DFT results

crystal & space group & functional & ΔEf [eV per atom] \\
\hline
Ba3HfZr2O9 & Cmmm & PBEsol & -3.5 \\